Simulation summary

Compound & Case & Functional & Remark & ⁶⁷Zn quadrupolar coupling constant C_Q [MHz] & EFG asymmetry parameter η \\
\hline
amorphous InGaZnO4 (a-InGaZnO4) & Zn atom (bonded to 4 O; 3.18 Å from the defect) at an O vacancy holding one H (charge +1; as H on metal; the missing O was bonded to 2 In, 1 Ga and 1 Zn; nearest metals In at 2.0 Å, Zn at 2.1 Å, Ga at 2.2 Å, In at 2.8 Å and Zn at 3.2 Å) & r2SCAN meta-GGA & such values missed their lab check; a learned potential made the glass; the sign means little, as η is near 1 & 21.6 & 0.90 \\